1. H4CdZnO4 (P2/m, no. 10): r2SCAN+D3(BJ) lattice parameter a 4.536 Å, lattice constant b 3.326 Å, lattice constant c 5.841 Å
2. SnS2 (Fd-3m), (001) surface, 10.5 Å film: r2SCAN specific surface energy 0.39 J/m^2
3. (100)-oriented wurtzite-derived zinc silicon nitride surface, 10.5-Å-thick slab: PET-MAD-S 1.6 (machine-learned potential) specific surface energy 2.07 J/m^2
4. titanium(III) oxybromide (TiOBr) (Pmmn, no. 59), freestanding sheet, 1L: LDA mean density of states in a window of roughly ±0.2 eV centred on EF 0.470 states/eV per atom
5. MgCd2S2Se (P3m1, no. 156): PBE lattice parameter a 4.205 Å, lattice constant c 20.57 Å
6. Co2ZrSi2 (I4/mmm, no. 139), Ru on the Co site, 1 in every 10 substituted: PBE mean density of states in a window of roughly ±0.4 eV centred on EF 0.557 states/eV per atom
7. titanium monoarsenide (TiAs) (P63/mmc, no. 194), (11-20) surface plane, 3.6-Å-thick slab: r2SCAN+rVV10 theoretical band gap 0.00 eV
8. SnBiSbTe4 (R3m), neutral Sn vacancy, 28-atom cell, from the pure elements: rev-vdW-DF2 energy of formation 1.29 eV
9. Pb2ZrTiO6 (Amm2), (010) surface, 16.0 Å film: PBEsol E_vac − E_VBM 5.49 eV
10. Hf2ZrS3 (R32, no. 155): PBE atomic volume 17.4 Å³ per atom
11. Fe7Co (Im-3m, no. 229), Au on the Co site, 1 in every 4 substituted: PBEsol mean density of states in a window of roughly ±0.4 eV centred on EF 0.814 states/eV per atom, degree of spin polarisation around EF -0.55 %, net spin magnetic moment per cell 73.65 μ_B, highest spin magnetic moment among all atomic sites 2.537 μ_B
12. TiHfCN (P4/mmm, no. 123): PBE mean density of states in a window of roughly ±0.2 eV centred on EF 0.293 states/eV per atom, mean Fermi speed 6.701 10⁵ m/s, Hill-averaged shear modulus GH 190.2 GPa, Hill-averaged Young's modulus 458.0 GPa, C11 525.3 GPa, C12 165.4 GPa